{"formula": "BiBa2F2", "sg": "I4/mmm, tetragonal", "xc": "r2SCAN+rVV10, from the optical spectrum", "plasma energy of the free electrons [eV]": 3.73}
{"formula": "rubidium magnesium hydride", "sg": "P63/mmc, hexagonal", "xc": "HSE06 hybrid DFT", "theoretical band gap [eV]": 4.4}
{"formula": "RuOCl4", "sg": "I4, tetragonal", "xc": "r2SCAN+rVV10", "energy of formation [eV/atom]": -0.6}
{"formula": "GaZr2NbO8", "sg": "I-42m", "xc": "r2SCAN meta-GGA", "electronic permittivity": 5.40, "lowest optical vibration at Γ [cm⁻¹]": 112, "highest vibration at Γ, with the longitudinal shift [cm⁻¹]": 758, "mean frequency of the polar vibrations [cm⁻¹]": 170}
{"formula": "AgGeSbSe3 (101) surface", "sg": "P21/c, monoclinic", "xc": "r2SCAN meta-GGA", "remark": "perhaps lowered by a distortion", "surface energy [J/m2]": 0.2}
{"formula": "thallous hexafluorophosphate", "sg": "R-3m, rhombohedral", "xc": "HSE06 hybrid DFT", "theoretical least direct gap [eV]": 7.45, "theoretical band gap with spin-orbit coupling [eV]": 6.73}
{"formula": "TiScSbO6", "sg": "P42nm, tetragonal", "case": "temperature: 300, grain: 20", "xc": "Boltzmann equation in PET-MAD, on a structure that the potential relaxed and DFT didn't", "share of the lattice thermal conductivity that is tunnelling between modes at 300 K by the Boltzmann equation in a learned potential [%]": 5.64, "share of the heat-carrying phonons' scattering that is by four-phonon collisions at 300 K by the Boltzmann equation in a learned potential [%]": 3.6, "free path beyond which half of the heat is carried at 300 K by the Boltzmann equation in a learned potential [nm]": 36.4, "lattice thermal conductivity along a at 300 K by the Boltzmann equation in a learned potential [W/(m K)]": 12.59, "lattice thermal conductivity along b at 300 K by the Boltzmann equation in a learned potential [W/(m K)]": 12.59, "lattice thermal conductivity along c at 300 K by the Boltzmann equation in a learned potential [W/(m K)]": 11.62}
{"formula": "NaMoO2", "sg": "P-1", "case": "temperature: 300", "xc": "Boltzmann equation in r2SCAN", "mean lattice thermal conductivity at 300 K by the Boltzmann equation in r2SCAN [W/(m K)]": 10.84, "lattice thermal conductivity in its worst direction at 300 K by the Boltzmann equation in r2SCAN [W/(m K)]": 6.15, "ratio of the best direction's lattice thermal conductivity to the worst's at 300 K by the Boltzmann equation in r2SCAN": 2.31, "mean width of the phonons, as a share of their frequency, at 300 K by the Boltzmann equation in r2SCAN [%]": 1.10, "share of the lattice thermal conductivity that is tunnelling between modes at 300 K by the Boltzmann equation in r2SCAN [%]": 3.12}
{"formula": "Cu26OTe20", "sg": "Pm, monoclinic", "xc": "r2SCAN meta-GGA", "energy of formation [eV/atom]": -0.1}
{"formula": "Pt3Ti5", "sg": "P63/mcm, hexagonal", "xc": "DFT (PBEsol)", "energy of formation [eV/atom]": -0.8}
{"formula": "Ge5P6", "sg": "C2/m", "case": "(401) surface", "xc": "r2SCAN meta-GGA", "remark": "may be polar", "surface energy [J/m2]": 0.2}
{"formula": "GaGeNbO6", "sg": "I-4, tetragonal", "xc": "r2SCAN meta-GGA", "energy of formation [eV/atom]": -2.2}